{"compound": "Si(100)-(2×1) surface with one OH and one H per dimer (all OH on one side of the dimer row) after substitution of F for OH at 1.7 sites/nm²", "system": "recoil ejection of F from the surface, T = 0 K, cell area A = 1.18 nm², E_recoil = 6.878 eV, outward and ⊥ surface, F bound to 1 surface Si, height −0.66 Å relative to the topmost atom, single trajectory", "method": "r²SCAN molecular dynamics", "increase in potential energy at t = 6.72 fs [eV]": 1.54, "increase in potential energy at t = 14.71 fs [eV]": 3.14, "increase in potential energy at t = 23.7 fs [eV]": 4.20, "increase in potential energy at t = 34.2 fs [eV]": 4.92, "increase in potential energy at t = 47.7 fs [eV]": 5.40, "increase in potential energy at t = 62.7 fs [eV]": 5.49}